Simulation summary

Formula & Space group & Method & Result \\
\hline
K3Ag2CdCl9 & P-3m1 & r2SCAN+rVV10 & states at the Fermi level per eV per atom of its element (Ag 4d) 0.55; states at the Fermi level per eV per atom of its element (Cd 4d) 0.023; states at the Fermi level per eV per atom of its element (Cl 3p) 0.22 \\
FeNiRhIr & Pmm2, orthorhombic & r²SCAN & states at the Fermi level per eV per atom of its element (Fe 3d) 0.33; states at the Fermi level per eV per atom of its element (Ni 3d) 0.73; states at the Fermi level per eV per atom of its element (Rh 4d) 0.69; states at the Fermi level per eV per atom of its element (Ir 5d) 0.62 \\
Ca$_2$ZnGa$_3$ & Cm, monoclinic & r²SCAN & states at the Fermi level per eV per atom of its element (Ca 3d) 0.29; states at the Fermi level per eV per atom of its element (Zn 3d) 0.011; states at the Fermi level per eV per atom of its element (Ga 4s) 0.031; states at the Fermi level per eV per atom of its element (Ga 4p) 0.32 \\
Cu$_5$Au$_7$Sn & Imm2, orthorhombic & r²SCAN & states at the Fermi level per eV per atom of its element (Cu 3d) 0.099; states at the Fermi level per eV per atom of its element (Au 5d) 0.082; states at the Fermi level per eV per atom of its element (Sn 5s) 0.052; states at the Fermi level per eV per atom of its element (Sn 5p) 0.50 \\
CaPtIn$_5$ & P4/mmm, tetragonal & r²SCAN & states at the Fermi level per eV per atom of its element (Ca 3d) 0.29; states at the Fermi level per eV per atom of its element (Pt 5d) 0.19; states at the Fermi level per eV per atom of its element (In 5s) 0.080; states at the Fermi level per eV per atom of its element (In 5p) 0.27 \\
Cr$_6$Rh$_5$Pt & Immm, orthorhombic & r²SCAN & states at the Fermi level per eV per atom of its element (Cr 3d) 0.92; states at the Fermi level per eV per atom of its element (Rh 4d) 0.71; states at the Fermi level per eV per atom of its element (Pt 5d) 0.36 \\
La$_3$Ag$_2$Sn & Cmmm, orthorhombic & r²SCAN & states at the Fermi level per eV per atom of its element (La 5d) 1.17; states at the Fermi level per eV per atom of its element (La 4f) 0.10; states at the Fermi level per eV per atom of its element (Ag 4d) 0.071; states at the Fermi level per eV per atom of its element (Sn 5s) 0.015; states at the Fermi level per eV per atom of its element (Sn 5p) 0.29 \\
ZrCo3Al2 & P4/mmm & r²SCAN & states at the Fermi level per eV per atom of its element (Zr 4d) 0.60; states at the Fermi level per eV per atom of its element (Co 3d) 0.36; states at the Fermi level per eV per atom of its element (Al 3p) 0.13 \\
YCu$_8$Al$_4$ & I4/mmm, tetragonal & r²SCAN & states at the Fermi level per eV per atom of its element (Y 4d) 0.99; states at the Fermi level per eV per atom of its element (Cu 3d) 0.11; states at the Fermi level per eV per atom of its element (Al 3p) 0.36 \\
BaPt$_2$Sb$_2$ & P4/nmm, tetragonal & r²SCAN & states at the Fermi level per eV per atom of its element (Ba 5d) 0.49; states at the Fermi level per eV per atom of its element (Pt 5d) 0.42; states at the Fermi level per eV per atom of its element (Sb 5s) 0.075; states at the Fermi level per eV per atom of its element (Sb 5p) 0.52 \\
YbCN3H3 & P63/m & r²SCAN & states at the Fermi level per eV per atom of its element (Yb 5d) 0.011; states at the Fermi level per eV per atom of its element (Yb 4f) 1.73; states at the Fermi level per eV per atom of its element (C 2p) 0.004; states at the Fermi level per eV per atom of its element (N 2p) 0.005; states at the Fermi level per eV per atom of its element (H 1s) 0.001 \\
Sc$_2$MnFe$_5$B$_2$ & P4/mbm, tetragonal & r²SCAN & states at the Fermi level per eV per atom of its element (Sc 3d) 0.22; states at the Fermi level per eV per atom of its element (Mn 3d) 0.32; states at the Fermi level per eV per atom of its element (Fe 3d) 0.56; states at the Fermi level per eV per atom of its element (B 2p) 0.12 \\
VMo7 & P4/mmm & r²SCAN & states at the Fermi level per eV per atom of its element (V 3d) 0.59; states at the Fermi level per eV per atom of its element (Mo 4d) 0.38 \\
BaAu$_9$Zn$_3$ & C2/m, monoclinic & r²SCAN & states at the Fermi level per eV per atom of its element (Ba 5d) 0.43; states at the Fermi level per eV per atom of its element (Au 5d) 0.070; states at the Fermi level per eV per atom of its element (Zn 3d) 0.007 \\
BaCu$_2$Al$_5$ & Immm, orthorhombic & r²SCAN & states at the Fermi level per eV per atom of its element (Ba 5d) 0.35; states at the Fermi level per eV per atom of its element (Cu 3d) 0.065; states at the Fermi level per eV per atom of its element (Al 3p) 0.22 \\
SrYGa & Cmcm, orthorhombic & r²SCAN & states at the Fermi level per eV per atom of its element (Sr 4d) 0.61; states at the Fermi level per eV per atom of its element (Y 4d) 0.81; states at the Fermi level per eV per atom of its element (Ga 4s) 0.008; states at the Fermi level per eV per atom of its element (Ga 4p) 0.24 \\
Sc$_5$Ge$_2$Bi$_2$ & Cmce, orthorhombic & r²SCAN & states at the Fermi level per eV per atom of its element (Sc 3d) 1.09; states at the Fermi level per eV per atom of its element (Ge 4s) 0.004; states at the Fermi level per eV per atom of its element (Ge 4p) 0.047; states at the Fermi level per eV per atom of its element (Bi 6s) 0.004; states at the Fermi level per eV per atom of its element (Bi 6p) 0.055 \\
Ti$_4$Mn$_3$Co & Pmmm, orthorhombic & r²SCAN & states at the Fermi level per eV per atom of its element (Ti 3d) 0.58; states at the Fermi level per eV per atom of its element (Mn 3d) 0.83; states at the Fermi level per eV per atom of its element (Co 3d) 0.37 \\
Zr$_2$Pt$_3$Ga$_5$ & Cmc2$_1$, orthorhombic & r²SCAN & states at the Fermi level per eV per atom of its element (Zr 4d) 0.76; states at the Fermi level per eV per atom of its element (Pt 5d) 0.18; states at the Fermi level per eV per atom of its element (Ga 4s) 0.038; states at the Fermi level per eV per atom of its element (Ga 4p) 0.25 \\
Ti$_{10}$CrSb$_5$ & I422, tetragonal & r²SCAN & states at the Fermi level per eV per atom of its element (Ti 3d) 1.04; states at the Fermi level per eV per atom of its element (Cr 3d) 0.78; states at the Fermi level per eV per atom of its element (Sb 5s) 0.008; states at the Fermi level per eV per atom of its element (Sb 5p) 0.073 \\
FeNi2AuN & No. 123 & r²SCAN & states at the Fermi level per eV per atom of its element (Fe 3d) 0.76; states at the Fermi level per eV per atom of its element (Ni 3d) 0.80; states at the Fermi level per eV per atom of its element (Au 5d) 0.15; states at the Fermi level per eV per atom of its element (N 2p) 0.23 \\
CuZnSe$_2$ & Pmn2$_1$, orthorhombic & r²SCAN & states at the Fermi level per eV per atom of its element (Cu 3d) 0.79; states at the Fermi level per eV per atom of its element (Zn 3d) 0.028; states at the Fermi level per eV per atom of its element (Se 4p) 0.78 \\
Sr3Ag2Si4 & C2/m & r²SCAN & states at the Fermi level per eV per atom of its element (Sr 4d) 0.49; states at the Fermi level per eV per atom of its element (Ag 4d) 0.071; states at the Fermi level per eV per atom of its element (Si 3p) 0.41 \\
Y2NiIr4Ga3 & P-4m2 & r²SCAN & states at the Fermi level per eV per atom of its element (Y 4d) 0.35; states at the Fermi level per eV per atom of its element (Ni 3d) 1.07; states at the Fermi level per eV per atom of its element (Ir 5d) 0.57; states at the Fermi level per eV per atom of its element (Ga 4s) 0.060; states at the Fermi level per eV per atom of its element (Ga 4p) 0.25 \\
Zn$_2$In$_3$Ga$_9$ & Immm, orthorhombic & r²SCAN & states at the Fermi level per eV per atom of its element (Zn 3d) 0.012; states at the Fermi level per eV per atom of its element (In 5s) 0.13; states at the Fermi level per eV per atom of its element (In 5p) 0.21; states at the Fermi level per eV per atom of its element (Ga 4s) 0.081; states at the Fermi level per eV per atom of its element (Ga 4p) 0.27 \\
Sr$_3$Ag$_6$Sb$_5$ & Pmmn, orthorhombic & r2SCAN+rVV10 & states at the Fermi level per eV per atom of its element (Sr 4d) 0.19; states at the Fermi level per eV per atom of its element (Ag 4d) 0.077; states at the Fermi level per eV per atom of its element (Sb 5s) 0.022; states at the Fermi level per eV per atom of its element (Sb 5p) 0.55 \\
Rb4CrNp3S8 & R-3m & r2SCAN+rVV10 & states at the Fermi level per eV per atom of its element (Cr 3d) 0.62; states at the Fermi level per eV per atom of its element (Np 6d) 0.047; states at the Fermi level per eV per atom of its element (Np 5f) 0.36; states at the Fermi level per eV per atom of its element (S 3p) 0.073 \\
LaZr$_2$Pd$_9$ & P4/mmm, tetragonal & r²SCAN & states at the Fermi level per eV per atom of its element (La 5d) 0.13; states at the Fermi level per eV per atom of its element (La 4f) 0.024; states at the Fermi level per eV per atom of its element (Zr 4d) 0.20; states at the Fermi level per eV per atom of its element (Pd 4d) 0.021 \\
BaLaFe$_2$O$_6$ & P4/mmm, tetragonal & r2SCAN+U & states at the Fermi level per eV per atom of its element (Ba 5d) 0.001; states at the Fermi level per eV per atom of its element (La 5d) 0.001; states at the Fermi level per eV per atom of its element (La 4f) 0.002; states at the Fermi level per eV per atom of its element (Fe 3d) 0.12; states at the Fermi level per eV per atom of its element (O 2p) 0.12 \\
CaRhBi$_2$ & Cmcm, orthorhombic & r2SCAN+rVV10 & states at the Fermi level per eV per atom of its element (Ca 3d) 0.14; states at the Fermi level per eV per atom of its element (Rh 4d) 0.37; states at the Fermi level per eV per atom of its element (Bi 6s) 0.032; states at the Fermi level per eV per atom of its element (Bi 6p) 0.25 \\
LaY2Bi3 & P-3m1 & r2SCAN+rVV10 & states at the Fermi level per eV per atom of its element (La 5d) 0.14; states at the Fermi level per eV per atom of its element (La 4f) 0.032; states at the Fermi level per eV per atom of its element (Y 4d) 0.12; states at the Fermi level per eV per atom of its element (Bi 6s) 0.00; states at the Fermi level per eV per atom of its element (Bi 6p) 0.078 \\
Ba2MgZn & Fm-3m & r²SCAN & states at the Fermi level per eV per atom of its element (Ba 5d) 0.95; states at the Fermi level per eV per atom of its element (Zn 3d) 0.004 \\